Computed values

Crystal, Space group, Method, Result
potassium iron neptunium oxide K2FeNp3O12, P-1, r2SCAN+U, "electrons per atom (filled shells, K 3p) 6.0; band centre from the valence band top (filled shells, K 3p) -12.39 eV; electrons per atom (filled shells, Fe 3d) 5.5; band centre from the valence band top (filled shells, Fe 3d) -5.79 eV; electrons per atom (filled shells, Np 6d) 1.6; band centre from the valence band top (filled shells, Np 6d) -3.35 eV"
U-Cu-Au compound UCu4Au, F-43m, r²SCAN, "electrons per atom (filled shells, Au 5d) 9.5; band centre from the Fermi level (filled shells, Au 5d) -4.96 eV"
Sr-Co-Sn compound Sr3Co2Sn7, Cmmm, r²SCAN, "electrons per atom (filled shells, Co 3d) 8.0; band centre from the Fermi level (filled shells, Co 3d) -1.71 eV; electrons per atom (filled shells, Sn 5s) 1.6; band centre from the Fermi level (filled shells, Sn 5s) -7.28 eV; electrons per atom (filled shells, Sn 5p) 3.0; band centre from the Fermi level (filled shells, Sn 5p) -2.53 eV"
La-Ir-Au-Al compound La2IrAu3Al4, P-4m2, r²SCAN, "electrons per atom (filled shells, La 5d) 2.2; band centre from the Fermi level (filled shells, La 5d) -2.46 eV; electrons per atom (filled shells, La 4f) 0.2; band centre from the Fermi level (filled shells, La 4f) -1.98 eV; electrons per atom (filled shells, Ir 5d) 8.2; band centre from the Fermi level (filled shells, Ir 5d) -2.63 eV"
copper manganese gallium selenide Cu2MnGaSe4, I-4, r²SCAN, "electrons per atom (filled shells, Cu 3d) 9.7; band centre from the Fermi level (filled shells, Cu 3d) -2.05 eV; electrons per atom (filled shells, Mn 3d) 5.3; band centre from the Fermi level (filled shells, Mn 3d) -3.08 eV; electrons per atom (filled shells, Ga 4s) 1.1; band centre from the Fermi level (filled shells, Ga 4s) -7.72 eV"
cesium mercury bismuth hydride Cs2HgBiH, P21/m, r2SCAN+rVV10, "electrons per atom (filled shells, Cs 5p) 6.0; band centre from the valence band top (filled shells, Cs 5p) -9.46 eV; electrons per atom (filled shells, Hg 5d) 9.9; band centre from the valence band top (filled shells, Hg 5d) -7.09 eV; electrons per atom (filled shells, Bi 6s) 1.9; band centre from the valence band top (filled shells, Bi 6s) -9.93 eV"
strontium copper uranium sulfide Sr2CuUS5, Cmc21, r²SCAN, "electrons per atom (filled shells, Cu 3d) 9.7; band centre from the valence band top (filled shells, Cu 3d) -2.07 eV; electrons per atom (filled shells, U 6d) 2.7; electrons per atom (filled shells, U 5f) 2.8; band centre from the valence band top (filled shells, U 5f) -1.53 eV; electrons per atom (filled shells, S 3p) 4.8"
palladium aluminum antimonide Pd8Al2Sb, Imm2, r²SCAN, "electrons per atom (filled shells, Pd 4d) 9.4; band centre from the Fermi level (filled shells, Pd 4d) -2.96 eV; electrons per atom (filled shells, Al 3p) 2.0; band centre from the Fermi level (filled shells, Al 3p) -3.62 eV; electrons per atom (filled shells, Sb 5s) 1.5; band centre from the Fermi level (filled shells, Sb 5s) -10.41 eV"